DFT results

Formula  System  Functional  Remark  Result
N-for-O substitution in the TiN(111)/a-HfO2/TiN(111) stack (excess O: 5.2 nm⁻²)  1.3 Å from the electrode's outer plane at interface 1, at a site bonded to 1 Hf + 3 Ti, 8.6×10¹³ per cm²  HSE  one site in one model; run without spin  number of Bader electrons that the electrode gains from the defect -0.32; Bader charge of the N atom -1.81 e
F_O in orthorhombic Hf0.5Zr0.5O2 between TiN(111) electrodes with 5.6 extra O per nm²  7.1 Å from the electrode's outer plane at interface 1, in the orthorhombic Hf0.5Zr0.5O2, at a site bonded to 2 Hf + 1 Zr, 6.3×10¹³ per cm²  r²SCAN  one site in one model  number of Bader electrons that the electrode gains from the defect 0.01; Bader charge of the F atom -0.81 e; length of the F atom's shortest bond, to Hf 2.13 Å
Y on Al's site in a stack of amorphous Al2O3 between Mo(110) electrodes  2.7 Å from the electrode's outer plane at interface 1, at a site bonded to 4 O, 8.9×10¹³ per cm²  HSE  one site in one model  number of Bader electrons that the electrode gains from the defect -0.31; Bader charge of the Y atom 2.19 e
H on O's site in a stack of amorphous HfO2 between TaN(001) electrodes  1.7 Å from the electrode's outer plane at interface 1, at a site bonded to 3 Hf + 1 Ta, 8.0×10¹³ per cm²  r²SCAN  one site in one model  number of Bader electrons that the electrode gains from the defect 0.49; length of the H atom's shortest bond, to Ta 1.98 Å; Bader charge of the H atom -0.65 e